DFT results

| Crystal | Space group | Case | Functional | Remark | Result |
|---|---|---|---|---|---|
| beta-Si3N4 | P63/m | +4.5% shear strain between [11-20] and [1-100] | DFT-PBEsol | - | mean distance to the nearest neighbour 1.735 Å; shortest distance from Si to its first shell of neighbours 1.729 Å; longest distance from Si to its first shell of neighbours 1.752 Å |
| KLiNb2Se4 | P-3m1 | +3% uniaxial strain along [11-20], other dimensions held | DFT-PBEsol | - | mean distance to the nearest neighbour 2.692 Å; shortest distance from K to its first shell of neighbours 3.200 Å; longest distance from K to its first shell of neighbours 3.628 Å |
| SrTiO3 | Amm2 | on the lattice of BaTiO3 | DFT-PBE | - | mean distance to the nearest neighbour 2.037 Å; mean distance from the Sr site to its 12 nearest neighbours 2.880 Å |
| ordered PbS0.5Se0.5 | - | 2D form, ε_biax = +0.75% in plane | DFT-PBEsol | - | mean distance to the nearest neighbour 2.721 Å; height between the outermost atoms 2.773 Å; shortest distance from Pb to its first shell of neighbours 2.666 Å |
| NbSeSCl2 | - | 2D form, fixed NbSeSBr2 cell | DFT-PBEsol | - | mean distance to the nearest neighbour 2.396 Å; height between the outermost atoms 4.296 Å; mean distance from the Cl site to its 2 nearest neighbours 2.615 Å |
| VPtS2Se2 | - | sheet, on the lattice of VSnS2Se2 | DFT-PBE | - | mean distance to the nearest neighbour 2.455 Å; height between the outermost atoms 2.920 Å; mean distance from the Pt site to its 6 nearest neighbours 2.500 Å |
| YNi2P2 | No. 139 | fixed YNi2Si2 cell | DFT-PBEsol | - | mean distance to the nearest neighbour 2.434 Å; mean distance from the P site to its 5 nearest neighbours 2.305 Å |
| Cr3PbP | No. 113 | fixed Cr3SnP cell | DFT-PBEsol | doubtful | mean distance to the nearest neighbour 2.336 Å; mean distance from the Pb site to its 14 nearest neighbours 2.924 Å |
| RhNi | No. 166 | - | DFT-PBEsol | - | mean distance to the nearest neighbour 2.565 Å; lattice constant a 2.613 Å; lattice constant c 12.45 Å; mean distance from the Rh site to its 12 nearest neighbours 2.589 Å |
| fluorite-type CrH2 | - | fixed VH2 cell | DFT-PBE | - | mean distance to the nearest neighbour 1.823 Å; mean distance from the Cr site to its 8 nearest neighbours 1.823 Å |
| Cd2AsCl | No. 156 | (0001) biaxial strain, ε∥ = +2.4%, ε⊥ = 0 | DFT-PBE | - | mean distance to the nearest neighbour 2.670 Å; shortest distance from As to its first shell of neighbours 2.572 Å; longest distance from As to its first shell of neighbours 2.663 Å |
| Ti4Ru2CN | No. 164 | fixed Ti4Mo2CN cell | DFT-r2SCAN | - | mean distance to the nearest neighbour 2.292 Å; mean distance from the Ru site to its 12 nearest neighbours 2.887 Å |
| SnCu | No. 123 | fixed AlCu cell | DFT-PBE | - | mean distance to the nearest neighbour 2.631 Å; mean distance from the Sn site to its 12 nearest neighbours 2.694 Å |
| AuLi2AsTe4 | No. 111 | (110) biaxial strain, ε∥ = -2.4%, ε⊥ = 0 | DFT-PBEsol | - | mean distance to the nearest neighbour 2.628 Å; shortest distance from Au to its first shell of neighbours 2.652 Å; longest distance from Au to its first shell of neighbours 2.671 Å |
| Tl2CdSe2O6 | No. 166 | fixed K2CdSe2O6 cell | DFT-r2SCAN | - | mean distance to the nearest neighbour 1.959 Å; mean distance from the Tl site to its 9 nearest neighbours 2.989 Å |
| ordered HgS0.5Se0.5 | No. 160 | - | DFT-PBEsol | doubtful | mean distance to the nearest neighbour 2.578 Å; lattice constant c 20.90 Å |